DFT results

crystal & space group & method & remark & computed band gap [eV] \\
\hline
ordered Sn₀.₇₅Si₀.₂₅O₂ & Cmmm & DFT (PBEsol) & doubtful & 1.33 \\